DFT results

## C20H16Cd2N10O16 (space group P-1, no. 2)
r2SCAN+rVV10 results
hole eff. mass (10° from [011]): 13 m_e
effective mass of holes at 5° to the bc-plane normal: 41 m_e

## CsSe3U (space group Pm-3m, no. 221)
r2SCAN+rVV10 results
U-projected spin moment magnitude from a calculation with spin-orbit coupling: 1.21 μ_B